First-principles data

1. MgZrN₂ (space group I4₁/amd): the RPA on formation and cohesion (on r2SCAN's orbitals) (remark: from hcp Zr) formation energy E_f at the RPA level -1.53 eV/atom
2. MgZn₃Al₄O₁₀ (space group Pmc2₁), no spin: r2SCAN calculated energy band gap 3.33 eV
3. HgMn3Te4 (space group P-4m2): r2SCAN+rVV10 density ρ 5.73 g/cm3, formation energy with respect to competing phases 24 meV per atom, atomisation energy per atom 3.08 eV/atom
4. Rb₃AsTeSeS₂ (space group Pnma), start: r²SCAN: derived from DFT (r2SCAN) r2SCAN mean-field band gap underlying one-shot GW 1.90 eV
5. Ba3B19O7 (space group Pmn21), no spin: r2SCAN cell volume per atom 10.0 Å^3/atom
6. inverse spinel Mg2TiO4 (space group Imma): r2SCAN G 79 GPa, elastic modulus (E) 204 GPa
7. SrZrSi (space group P2/m): r2SCAN cell volume per atom 28.8 Å^3/atom
8. TiCr₂GeC₂ (space group P6₃/mmc): r2SCAN calculated energy band gap 0.00 eV
9. CsRb₃CaCr₃Br₆Cl₆ (space group R3̄), u: 6.2, double counting: following, kelvin: 600: r2SCAN+DMFT at 600 K with U = 6.2 eV magnetic-ion contribution to the states at the poorer edge of the DMFT gap (0 if there is no gap or a wide band sets it) 75 %
10. TiCu₃Si₃ (space group P1̄): r2SCAN calculated energy band gap 0.00 eV
11. ZnBe₅N₄ (space group Pmmn): HSE06 calculated energy band gap 2.97 eV
12. AuRuF7 (space group P21/m): r2SCAN+rVV10 heat of formation -1.63 eV/atom
13. Cu₂SiO₄ (space group I4₁/amd): r2SCAN+U cell volume per atom 10.2 Å^3/atom
14. Cs₂EuO₂ (space group P1̄): r2SCAN cell volume per atom 38.6 Å^3/atom
15. As₃F (space group P3̄): r2SCAN+rVV10 density ρ 4.15 g/cm3, formation energy with respect to competing phases 30 meV per atom, atomisation energy per atom 3.25 eV/atom
16. LiCoMn₃O₈ (space group P2₁3), element: Li: r2SCAN+U mean binding energy Eb of the Li atoms 5.26 eV, average voltage for complete lithium deintercalation 5.26 V, relative volume increase over the lattice with all lithium extracted 1.0 %, E_hull of the fully Li-depleted phase (that phase excluded from the hull) 116 meV per atom, max. strain at 100% Li removal 0.3 %
17. Sc4Fe7Si (space group P-3m1): r2SCAN G 75 GPa, elastic modulus (E) 185 GPa
18. LiPaUO₆ (space group P321): r2SCAN cell volume per atom 13.2 Å^3/atom
19. Nb2Mn4Si5 (space group Ibam): r2SCAN heat of formation -0.51 eV/atom
20. BaAl(BO₃)F₂ (space group P6̄2c): diffusion Monte Carlo on cohesion (with LDA's fixed nodes) diffusion Monte Carlo cohesive energy 6.21 eV/atom
21. V₂WO₇ (space group Cm): r2SCAN+U+rVV10 site magnetic moment (max.) 0.73 Bohr magnetons, magnetization 0.00 T, energy of the lowest non-ferromagnetic order relative to the ferromagnetic state -13.6 meV per magnetic atom
22. LiBe₄P₃ (107) surface (space group I4mm): r2SCAN surface energy σ 0.58 J/m²
23. BaGa₄C₅ (space group P1̄): r2SCAN+rVV10 total magnetic moment per atom 0.00 μB per atom
24. tetragonal SrCuO₂: r2SCAN+U (remark: not an altermagnet) current spin polarization along the optimal direction 0.00 %, maximum altermagnetic spin splitting 0.00 eV, average altermagnetic spin splitting 0.000 eV